Calculated properties

compound & case & theory & remark & result \\
\hline
sinoite (disilicon dinitride oxide) & N_O-O_N pair, charge -1, spin 1/2, about C1 symmetry, nucleus: O with 2 Si at 1.62 to 1.67 Å, part of the defect, 2.87 Å from the atom with the most spin & r²SCAN on HSE06 geometries & this charge is never the stable one & electric quadrupole interaction constant eQV_zz/h of O-17 -4.84 MHz; ∫(ρ↑ − ρ↓) dV over the atom's Voronoi cell 0.000 electrons \\
α-cristobalite SiO2 (101) with silanol number α_OH = 4.9 nm⁻² (single silanols) & C atom (in C6H17HfN2O; bonded to 3 H and N; 3.9 Å above the adsorbate-free surface's top heavy atom) of the adsorbed product of the step O-Hf(NEtMe)3* + H2O → O-Hf(NEtMe)2(OH)* + HNEtMe (earlier: Hf(NEtMe)4 binds at O-H and loses NEtMe as HNEtMe), coverage 0.61 × 10¹⁴ cm⁻² & HSE06 ΔSCF on r²SCAN+rVV10 geometries & not checked against measurements; the product may have lower forms & C 1s CLS referenced to C bonded to 3 H and N in free Hf(NMeEt)4, average of 4 like atoms -0.17 eV \\